DFT results

crystal; symmetry; system; functional; remark; result
TaFe; Pm-3m, No. 221; (110) slab, 8.6 Å film; HISS; -; theoretical band gap 0.00 eV
Hf2TaNbC4; I4/mmm, No. 139; -; rev-vdW-DF2; -; density of states within about 0.4 eV of the Fermi level 0.282 states/eV per atom
Hf2MnO3; P-62c, No. 190; -; r2SCAN meta-GGA; -; "density of states within about 0.4 eV of the Fermi level 0.221 states/eV per atom; largest spin moment on one atom 3.969 μB; energy of mixing from HfO and MnO in the P-62m structure -19.63 meV/atom"
La2TaNbO8; C2, No. 5; neutral oxygen vacancy (site 2 of 4), 24-atom cell; HSE06 hybrid DFT; -; "theoretical widest gap near the Fermi level 3.152 eV; theoretical gap between filled and empty levels 1.942 eV"
Cu2Si; P-62m; (10-10) surface, 15.9 Å film; DFT-LDA; -; work function 5.03 eV
RbCrI3; C2/m; (100) surface, 6.8 Å film; r2SCAN meta-GGA; -; largest spin moment on one atom 3.849 μB
AgAu3Sn2Ti2Te8; C2, No. 5; -; r2SCAN meta-GGA; -; "density 6.469 g/cm³; mean distance to the nearest neighbour 2.697 Å; lattice constant a 9.653 Å; lattice constant b 12.24 Å; lattice constant c 8.919 Å; β of the conventional cell 90.19 °"
Ba5Cr5O14; P-3m1, No. 164; tungsten dopant on a chromium site (site 3 of 3), 1 in 5; TASK; not the ground state; "net spin moment of the cell 10 μB; largest spin moment on one atom 3.050 μB"
Sc3InAl3N7; Cm, No. 8; neutral nitrogen vacancy (site 1 of 7), 42-atom cell, from the pure elements; HSE06 hybrid DFT; doubtful: it includes the strain energy of another functional's geometry; formation energy 3.84 eV
Ta2VO6; C2/m, No. 12; -; HSE06 hybrid DFT; -; "lattice constant a 9.880 Å; lattice constant b 3.745 Å; lattice constant c 6.824 Å"
rhombohedral perovskite lanthanum aluminate; -; gallium dopant on an aluminum site, 1 in 8; r2SCAN meta-GGA; -; substitution energy 3.37 eV
InSnI3; R-3, No. 148; (11-20) slab, 8.0 Å film; DFT (PBEsol); -; ionization energy 5.22 eV